PBEsol gives the band of the Si-O stretch of O bonded to Hf and Si (mixed with the antisymmetric Hf-O stretch of O bonded to Hf and Si; the lower in wavenumber of 2 such; one mode per cell) at the reacting site after the step Hf-O-H* + SiMe3(NMe2) → Hf-O-SiMe3* + HNMe2 (earlier: HfCl4 binds at O-H and loses Cl as HCl, then H2O replaces the grafted group's Cl with OH, releasing HCl (three times)) on low-cristobalite SiO₂(101) (single-silanol coverage: 4.9 nm⁻²) (1.6 nm² surface cell) (remark: such values missed their lab check in r2SCAN+rVV10; another conformer than in r2SCAN+rVV10; the product may have lower forms) a harmonic wavenumber of 958 cm-1.